{"compound": "clean m-ZrO2(-111)", "system": "surface Zr atom (bonded to 7 O; 1.4 Å below the adsorbate-free surface's top heavy atom) beside reacted ClF3 (split into ClF (on O and Zr) and 2 × F (on Zr)), θ = 0.75 nm⁻²", "method": "r²SCAN on r²SCAN+rVV10 geometries", "remark": "other products may be lower", "ground-state QTAIM charge of Zr [e]": 2.64, "QTAIM charge of Zr in the presence of the core hole, including the hole's charge [e]": 2.68}
{"compound": "adlayer of Cp on Si-terminated tetragonal MoSi2(112)", "system": "supercell area of 1.65 nm²", "method": "rev-vdW-DF2", "remark": "not checked against measurements", "integral formation energy per adsorbate at 4.2 nm⁻², CH4(g)/H2(g) references [eV]": 5.34, "integral formation energy per adsorbate at 4.8 nm⁻², CH4(g)/H2(g) references [eV]": 5.50}
{"compound": "PSG with a cation fraction P/(P + Si) of 1/9 (model Si32P4O74)", "system": "reaction Si-O + H2 → Si-H + H-O of one molecule with one Si-O bond, precursor state, intact molecule beside a representative 1.62 Å bond in a 137° Si–O–Si bridge, target Si bound to 4 O, departing O to 2 Si", "method": "r²SCAN+rVV10", "remark": "the glass is a bond-switching model", "distance between the attacked Si and the leaving O [angstrom]": 1.63, "d(Si–H) between the attacked atom and the attacking atom from the molecule [angstrom]": 4.12, "attacking hydrogen–transferred hydrogen separation [angstrom]": 0.75, "d(O_leaving–H_transferred) [angstrom]": 4.35}
{"compound": "hydroxylated bixbyite In2O3(111), with 3.4 bridging OH per nm²", "system": "band of the rock of CH3 bonded to Si (mixed with the antisymmetric Si-C stretch of CH3 bonded to Si; the 2nd highest in wavenumber of 3 such; 2 modes per cell) at the reacting site after the step O-H* + SiMe3(NMe2) → O-SiMe3* + HNMe2, 1.8 nm² cell", "method": "r²SCAN+rVV10", "remark": "such values missed their lab check in r2SCAN+rVV10; noisy force constants; the product may have lower forms", "intensity-weighted average harmonic wavenumber [cm^-1]": 746, "harmonic vibrational frequency upon H-to-D isotopic substitution [cm^-1]": 611}
{"compound": "wurtzite Al0.75Sc0.25N with O on 6.25% of the anion sites and compensating vacancies on 2.08% of the cation sites", "system": "stress-free, one quasi-random Al35Sc12N45O3 cell, single domain", "method": "LDA", "remark": "the same calculation in r2SCAN+rVV10 missed its lab check", "d33 [pm/V]": 16.1, "d31 [pm/V]": -5.9, "d15 [pm/V]": -3.0, "piezoelectric strain coefficient d33,f of a laterally clamped film, along c [pm/V]": 9.63}
{"compound": "a-InGaZnO (In:Ga:Zn = 2:1:1)", "system": "Ga atom (with a share of the trapped electrons; neighbours O at 1.85, 1.87 and 1.96 Å; nearest metal In at 2.74 Å; 3.33 Å from the defect) at interstitial H (charge -1; as a hydroxyl; nearest metals In at 2.5 Å, In at 2.7 Å, Zn at 2.7 Å, In at 2.8 Å and Ga at 3.0 Å)", "method": "r²SCAN ΔSCF", "remark": "not checked against measurements; a learned potential made the glass; metals trap two of the electrons, and in HSE06 such forms are almost never as stable as charge +1; includes a lasting rearrangement of the glass; without the cell's charged background, about 0.2 eV higher per unit of positive charge", "Ga 2p core-level shift (CLS) from the mean Ga binding energy in the pristine film [eV]": -0.17}
{"compound": "ligand-exchange equilibrium [MoF2(OH)2(H2O)2] + HF ⇌ [MoF3(OH)(H2O)2] + H2O in water", "method": "PBE0-D3(BJ)/SMD//B3LYP-D4 with 12 explicit outer waters", "remark": "not checked against measurements, and ωB97M-V/SMD's mean absolute error on binding constants is 1.8 log units", "log_10 K (25 °C)": 3.1}
{"compound": "In-Zn-O in the amorphous phase (In:Zn at. ratio 1:2)", "system": "O atom (neighbours Zn at 2.09 Å (which has 4 O), In at 2.12 Å (5 O), Zn at 2.12 Å (4 O), In at 2.14 Å (6 O); 2.45 Å from the defect) at an O vacancy holding one H (charge +1; as H on metal; the missing O was bonded to 1 In and 2 Zn; nearest metals Zn at 1.9 Å, In at 2.0 Å, Zn at 2.0 Å, In at 3.2 Å and Zn at 3.3 Å)", "method": "HSE06 ΔSCF on r²SCAN geometries", "remark": "not checked against measurements; a learned potential made the glass; without the cell's charged background, about 0.2 eV higher per unit of positive charge", "O 1s core-level shift (CLS) from the mean O binding energy in the pristine film [eV]": 0.25}
{"compound": "a-HfO2 (6.7 OH/nm²)", "system": "reaction O-[C4H12NSi]* + Hf(OtBu)4 → O-Hf(OtBu)3* + [C4H12NSi]OtBu (Hf(OtBu)4 = tetrakis(tert-butoxo)hafnium) at a full inhibitor layer of bis(dimethylamino)dimethylsilane (bound by SiMe2(NMe2)2 + H* → SiC4H12N* + C2H7N; 1.7 per nm²), less one molecule per cell,, surface cell area 1.19 nm²", "method": "r²SCAN+rVV10", "remark": "not checked against measurements; crowded by its periodic images; from a constrained structure, not a true saddle; one patch of a glass that a learned potential made", "activation energy from the adsorbed state [eV]": 1.30}
{"compound": "N occupying the oxygen site in underdense a-InGaZnO4 (ρ = 4.75 g cm⁻³)", "system": "on O site, pre-defect bond distances to Ga/In/In = 1.82/2.07/2.17 Å", "method": "DD-PBE0", "remark": "a learned potential made the glass; not checked against measurements, and a related check on crystals missed; a single hole may be bound too weakly; one site in one model", "(+1/0) donor level below the conduction band [eV]": 2.48, "(0/−1) acceptor level below the conduction band [eV]": 0.94, "(+1/0) donor level above the valence band [eV]": 1.79, "(0/−1) acceptor level above the valence band [eV]": 3.33}
{"compound": "a-InGaZnO (In:Ga:Zn = 4:1:1)", "system": "In atom (bonded to 5 O; 3.27 Å from the defect) at an O vacancy holding two H (charge 0; as two H on metals; the missing O was bonded to 4 In; nearest metals In at 2.2 Å, In at 2.2 Å, In at 2.2 Å, In at 2.3 Å and In at 3.7 Å)", "method": "HSE06 on r²SCAN geometries", "remark": "such values missed their lab check, which had only other elements; a learned potential made the glass; includes a lasting rearrangement of the glass", "¹¹⁵In NQCC (C_Q) [MHz]": 234}
{"compound": "amorphous Si3N4, surface groups: 4.3 NH2/nm² + 4.3 NH/nm²", "system": "reaction [C5H7O2]* + HfCp2Me2 → Me* + [C5H7O2]Hf(C5H5)2Me (HfCp2Me2 = bis(cyclopentadienyl)dimethylhafnium) at a full inhibitor layer of acetylacetone (enol) (bound by Hacac + NH2* → C5H7O2* + NH3; 3.4 per nm²), less one molecule per cell,, in-plane cell area 1.16 nm², pressure of the gas 10 Pa", "method": "transition-state theory on HSE06-D3(BJ)//r²SCAN+rVV10", "remark": "not checked against measurements; from a constrained structure, not a true saddle; its edge-sharing tetrahedra may be unusually reactive; one patch of a glass that a learned potential made; the final products' energy is unknown; the slab has a lower form; with estimated vibrations", "log₁₀ of the net reaction rate per surface site (s⁻¹) at 150 °C, side reactions ignored": -48.8, "log₁₀ of the net reaction rate per surface site (s⁻¹) at 250 °C, side reactions ignored": -40.1, "log₁₀ of the net reaction rate per surface site (s⁻¹) at 350 °C, side reactions ignored": -34.1}
{"compound": "gas-phase reaction MoCl(OH)4 → Mo(OH)4 + Cl", "method": "r²SCAN-D4//PBE0-D3(BJ)", "reaction enthalpy for bond cleavage at 298 K [kJ mol⁻¹]": 347.8}
{"compound": "elementary step CHCHCCHCHC* + * → CCHCHC* + C2H2* on W(110)", "method": "optB88-vdW//rev-vdW-DF2", "remark": "not checked against measurements", "energy of reaction with all species adsorbed separately [eV]": -1.13}
{"compound": "Ru2P", "space_group": "Pnma", "system": "r2SCAN structure, axes b < a < c", "method": "r²SCAN + SOC + Boltzmann transport with a constant mean free path", "remark": "the same calculation in r2SCAN missed its lab check; a component's sign depends on the scattering that is assumed", "ordinary RH at 295 K (H ∥ a, low-field limit, negative if electron-like) [×10⁻¹⁰ m³/C]": 1.98, "ordinary RH (B ∥ b, B → 0, 295 K) [×10⁻¹⁰ m³/C]": -6.53, "low-field ordinary Hall coefficient RH at 295 K for B ∥ c [×10⁻¹⁰ m³/C]": -0.970, "ordinary RH at 295 K (low-field limit, directional average, negative if electron-like) [×10⁻¹⁰ m³/C]": -1.84}
{"compound": "SiO2 layer on the (001) surface of silicon", "system": "Si atom (bonded to 1 O at 1.67 Å and 3 Si at 2.36 to 2.57 Å; 1.4 Å from the defect's centre; 0.6 Å into the Si from the interface) at an O vacancy (charge 0; 0.5 Å into the amorphous SiO2 from the interface) in a stack", "method": "HSE06 ΔSCF", "remark": "atoms' shifts narrowly missed their lab check; one small model of the interface; the frozen core made Si's shifts 12% too large in test molecules", "defect-induced shift in the Si 2p binding energy of the same atom [eV]": -0.50}